At the r²SCAN level, Co₆BGe₂ (P6̄2m) (remark: doubtful) shows a volume of 10.7 Å³/atom.

At the LDA level, Mn substituting for Cu in Cu2ZnSnSe4 (I-42m) (1 in 8) (remark: doubtful: it includes the strain energy of another functional's geometry) shows a substitution energy of 0.53 eV.

According to HSEsol, the (11-20) surface of Sr2ScBiO6 (R-3) (5.8 Å film) has an ionization energy of 6.39 eV.

According to AK13, Se on the P site (site 1 of 2) in Sr₃Al₂P₄ (C2/c) (1-in-16 replacement) has a calculated widest gap near the Fermi level of 2.535 eV and a calculated gap between filled and empty levels of 0.000 eV.